Simulation summary

| Formula | Symmetry | Theory | Formation energy [eV/atom] |
|---|---|---|---|
| BiCrBPTe6 | R3, no. 146 | r²SCAN+rVV10 | -0.2 |
| MnScN2 | P4/nmm, no. 129 | r²SCAN | -1.4 |
| Si2Sb3 | P-1 | r²SCAN+rVV10 | 0.1 |
| Hf2SiN4 | P-4m2 | r²SCAN | -1.5 |
| YPd15Sn4 | P4/mmm, no. 123 | r²SCAN | -0.6 |
| InGe | F-43m, no. 216 | r²SCAN | 0.3 |
| Ga2MoSe6 | P1, no. 1 | r²SCAN+rVV10 | -0.6 |
| MnCo3B4 | Pm, no. 6 | r²SCAN | -0.3 |
| MgZnAlNbO6 | R3, no. 146 | GGA-PBEsol | -2.6 |
| V4HO4(PO4) | P4/n, no. 85 | r²SCAN+U | -2.2 |
| In2TeSe4 | C2, no. 5 | r²SCAN+rVV10 | -0.5 |
| Sr3RhO5 | C2/c, no. 15 | r²SCAN | -2.4 |
| LiGaGeSiN4 | I-4 | r²SCANh | -0.8 |
| MgFe2Al2GeV2O12 | R3, no. 146 | r²SCAN+U | -2.5 |
| tetragonal LiYO2 | - | r²SCAN | -3.1 |
| In2CrTe6 | P1, no. 1 | r²SCAN+rVV10 | -0.3 |